When orthorhombic WTa3 in #65 is calculated with r2SCAN+SOC, the mean atomic volume is 17.4 Å³/atom.